Calculated properties

compound  space group  case  theory  remark  smallest-magnitude principal value of the ⁶⁹Ga hyperfine tensor [MHz]  gallium-69 hyperfine parameter along the principal axis of second-strongest coupling [MHz]  ⁶⁹Ga principal hyperfine coupling constant (largest in magnitude) [MHz]
wurtzite GaN  P63mc  (Fe_Ga + Be_i) complex, charge +2, spin 5/2, about Cs symmetry, nucleus: Ga with 4 N at 1.94 to 1.96 Å, 3.22 Å from the atom with the most spin, mean of 2 alike  HSE06  the isotropic part lacks core polarization  3.63  4.33  7.10
zinc-blende GaP  -  point defect Cu_Ga, charge -1, spin 1/2, about C1 symmetry, nucleus: Ga with 4 P at 2.34 to 2.37 Å, 3.87 Å from the atom with the most spin  HSE06  the isotropic part lacks core polarization  -31.0  -31.6  -33.1